First-principles data

MgCdZn2Se2S2 (space group C2) | r2SCAN meta-GGA | volume: 23 Å³ per atom
rhombohedral Ti₂Ta₃ (space group R3̄m) | SevenNet-0 (machine-learned potential) | bulk modulus: 150 GPa
Be2ZnSSe2 (space group Cmc21) | HSE06 hybrid DFT | lowest optical phonon at the zone centre (negative if imaginary): 84.28 cm⁻¹
trigonal CsLiZrF₆ (space group P312) | WC | calculated smallest direct gap: 7.026 eV